DFT results

Q: What does r2SCAN meta-GGA give for H in an interstitial position in tungstenite (WS₂) [P6₃/mmc, no. 194] (2H polytype, at the measured lattice, charge -1)?
A: The ⟨q_Bader⟩ over 2 S atoms at 4.5 Å from the defect centre is -0.70 e and the ⟨q_Bader⟩ over 2 S atoms at 5.4 Å from the defect centre is -0.70 e.

Q: What does r2SCAN on r2SCAN+rVV10 geometries give for an S atom (in C6H13S; bonded to C, and to Zr of the surface; accepting an H bond from O) of reacted HexSH (split into C6H13S (on Zr) and H (on O)) on hydroxylated monoclinic ZrO2(-111), with 4.5 bridging OH per nm² (coverage 0.75 per nm²) (remark: other products may be lower)?
A: The net Bader charge of the sulfur atom in the ground state is -0.61 e, the Bader charge on S in the core-hole state, including the charge of the hole is -0.34 e and the core-hole-induced increase in the adsorbate's Bader electron count (overestimates CT) is 0.30.

Task: estimate the r2SCAN meta-GGA result for a molybdenum–sulfur divacancy in 2H-MoS₂ (2H polytype, at the measured lattice, charge 0).
Answer: Bader charge on a single S atom at 0.1 Å from the defect centre -0.58 e, ⟨q_Bader⟩ over 2 Mo atoms at 2.2 Å from the defect centre 1.24 e, ⟨q_Bader⟩ over 4 S atoms at 3.1 Å from the defect centre -0.55 e, ⟨q_Bader⟩ over 4 S atoms at 3.5 Å from the defect centre -0.63 e, ⟨q_Bader⟩ over 4 S atoms at 4.0 Å from the defect centre -0.62 e and Bader charge on a single Mo atom at 4.2 Å from the defect centre 1.34 e

Task: estimate the r2SCAN on r2SCAN+rVV10 geometries result for an S atom (in C4H9S; bonded to C, and to 3 W of the surface) of reacted BuSH (split into C4H9S (on W) and H (on W)) on pristine W(110) (coverage 0.88 per nm²) (remark: other products may be lower).
Answer: net Bader charge of the sulfur atom in the ground state -0.72 e, Bader charge on S in the core-hole state, including the charge of the hole -0.61 e and core-hole-induced increase in the adsorbate's Bader electron count (overestimates CT) 0.78

Task: estimate the r2SCAN on r2SCAN+rVV10 geometries result for an S atom (in CH3O3S; bonded to 3 O and C) of reacted MeSO3H (split into CH3O3S (on Hf) and H (on O)) on surface-hydroxylated m-HfO₂(1̄11) (2.3 OH_t and 2.3 OH_br per nm²) (coverage 0.76 per nm²) (remark: other products may be lower).
Answer: net Bader charge of the sulfur atom in the ground state 3.20 e, Bader charge on S in the core-hole state, including the charge of the hole 2.35 e and core-hole-induced increase in the adsorbate's Bader electron count (overestimates CT) 0.16

Q: What does r2SCAN meta-GGA give for S incorporated on the O sublattice adjacent to H in an interstitial position in monoclinic Ga₂O₃ (charge +1, on the O site with 3 Ga at 1.84 to 1.94 Å, atom: S with 3 Ga at 2.19 to 2.30 Å and 1 O at 2.83 Å, part of the defect)?
A: The net Bader charge on S in the ground state is -1.00 e.

Task: estimate the r2SCAN on r2SCAN+rVV10 geometries result for an S atom (in C4H9S; bonded to C, and to 3 Rh of the surface) of reacted BuSH (split into C4H9S (on Rh) and H (on Rh)) on bare Rh(111) (coverage 1.01 per nm²) (remark: other products may be lower).
Answer: net Bader charge of the sulfur atom in the ground state -0.17 e, Bader charge on S in the core-hole state, including the charge of the hole -0.28 e and core-hole-induced increase in the adsorbate's Bader electron count (overestimates CT) 0.98

Task: estimate the r2SCAN on r2SCAN+rVV10 geometries result for an S atom (bonded to C, and to 2 Ru of the surface) of intact adsorbed COS on Ru(0001) with a quarter monolayer of atomic oxygen adsorbed at hcp hollows in a (2×2) arrangement (coverage 0.99 per nm²) (remark: partly dissociated, with a bond stretched by over 18%; at best metastable, as a reacted form is lower).
Answer: net Bader charge of the sulfur atom in the ground state -0.12 e, Bader charge on S in the core-hole state, including the charge of the hole -0.20 e and core-hole-induced increase in the adsorbate's Bader electron count (overestimates CT) 0.95

Q: What does r2SCAN meta-GGA give for S incorporated on the O sublattice adjacent to a vacancy on the Zn sublattice in wurtzite ZnO (charge 0, atom: S with 1 O at 1.76 Å and 2 Zn at 2.36 Å, part of the defect)?
A: The net Bader charge on S in the ground state is -0.04 e.

Q: What does r2SCAN on r2SCAN+rVV10 geometries give for an S atom (bonded to H and C, and to Ni of the surface) of intact adsorbed EtSH on clean NiAl(110) (coverage 1.08 per nm²)?
A: The net Bader charge of the sulfur atom in the ground state is -0.01 e, the Bader charge on S in the core-hole state, including the charge of the hole is -0.15 e and the core-hole-induced increase in the adsorbate's Bader electron count (overestimates CT) is 0.63.

Task: estimate the r2SCAN on r2SCAN+rVV10 geometries result for an S atom (bonded to H and C, and to Mo of the surface) of intact adsorbed BuSH on Mo(110) with one threefold-site O atom per two top-layer Mo atoms (2×1 periodicity) (coverage 0.89 per nm²) (remark: at best metastable, as a reacted form is lower).
Answer: net Bader charge of the sulfur atom in the ground state -0.06 e, Bader charge on S in the core-hole state, including the charge of the hole -0.15 e and core-hole-induced increase in the adsorbate's Bader electron count (overestimates CT) 0.54

Task: estimate the r2SCAN (VASP) result for S on P's site at the intrinsic stacking fault on (111) in InP [F4̄3m, no. 216] (charge +1).
Answer: Bader charge of S at the site nearest the fault plane -0.9 e, minimum S–In separation for the site nearest the fault plane 2.666 angstrom, S off-site displacement (site nearest the fault plane) 0.00 angstrom, Bader charge on S in the bulk-like region far from the fault -0.9 e, d_min(S–In) far from the fault 2.665 angstrom and off-center displacement of S far from the fault 0.00 angstrom

Task: estimate the r2SCAN meta-GGA result for S trapped at a vacancy of Sc in Al₃Sc [Pm3̄m, no. 221] (S next to 4 Al and 1 Sc).
Answer: q_Bader(S) -2.03 e and QTAIM atomic basin volume of S 24.3 Å3

Task: estimate the r2SCAN (VASP) result for S on Ge's site at the I3 (T2) stacking fault on (0001) in Ge [P63/mmc] (charge 0).
Answer: Bader charge of S at the site nearest the fault plane -0.8 e, minimum S–Ge separation for the site nearest the fault plane 2.365 angstrom, S off-site displacement (site nearest the fault plane) 1.08 angstrom, Bader charge on S in the bulk-like region far from the fault -0.7 e, d_min(S–Ge) far from the fault 2.543 angstrom and off-center displacement of S far from the fault 0.01 angstrom

Task: estimate the r2SCAN on r2SCAN+rVV10 geometries result for an S atom (in SH; bonded to H, and to Si and Ti of the surface) of reacted H2S (split into SH (on Si and Ti) and H (on Si and Ti)) on pristine (001) facet of C54-type TiSi₂ (coverage 0.64 per nm²) (remark: the thin slab distorts; the surface is metastable, as it has a lower form; other products may be lower).
Answer: net Bader charge of the sulfur atom in the ground state -0.64 e, Bader charge on S in the core-hole state, including the charge of the hole -0.51 e and core-hole-induced increase in the adsorbate's Bader electron count (overestimates CT) 0.57

Q: What does r2SCAN meta-GGA give for S on Cu's site at the top of the slip by 1/2[1-10] on (110) in Cu [Fm3̄m, no. 225]?
A: The Bader charge of S at the site nearest the fault plane is -0.78 e, the d_NN(S), site closest to fault plane is 2.323 angstrom, the Bader charge on S in the bulk-like region far from the fault is -0.75 e, the d_NN(S) far from the fault is 2.558 angstrom and the relaxation volume far from the fault is 3.8 Å3.